DFT results

Within r2SCAN ΔSCF on r2SCAN+rVV10 geometries, a surface Zn atom (bonded to 3 O, and to O of the adsorbate; 1.1 Å below the adsorbate-free surface's top heavy atom) beside the adsorbed product of the step O-ZnEt* + H2O → O-Zn(OH)* + C2H6 (earlier: ZnEt2 binds at O-H and loses Et as C2H6) on non-crystalline InGaZnO4 carrying 6.9 OH per nm² of surface (surface concentration Γ = 0.86 nm⁻²) (remark: its lab check passed, but had no case like this; one small patch, and a learned potential made the glass; the surface is metastable, as it has a lower form; its calibration, in a metal, may not carry over; the product may have lower forms) is found to have a core-level Zn 2p3/2 binding energy (from the vacuum level of the adsorbate-free surface, calibrated to one measured line) of 1026.21 eV.
Within PBEsol ΔSCF on r2SCAN+rVV10 geometries, a surface Zn atom (bonded to 3 O, and to O of the adsorbate; 1.3 Å below the adsorbate-free surface's top heavy atom) beside intact adsorbed EtOH on ZnO(0001) (wurtzite, hydroxylated, 5.6 bridging OH/nm²) (surface concentration Γ = 0.92 nm⁻²) (remark: the slab has an unscreened polarization field; the slab's own field lowers the top's lines by roughly 0.2 eV against the substrate's; its calibration, in a metal, may not carry over; at best metastable, as a reacted form is lower; a bond of the surface opens) is found to have a core-level Zn 2p3/2 binding energy (from the vacuum level of the adsorbate-free surface, calibrated to one measured line) of 1024.48 eV.